r²SCAN+rVV10 run on Fm-3m Al(111) on P-3m1 CaO2H2(0001) finished: shortest nearest-neighbour distance across the interface = 2.63 Å, interfacial dipole shift = 0.571 eV
r²SCAN+rVV10 run on TaAs2 (20-1) [C2/m]/Ba2ZrS4 (001) [I4/mmm] interface finished: shortest nearest-neighbour distance across the interface = 2.64 Å, interfacial dipole shift = 1.57 eV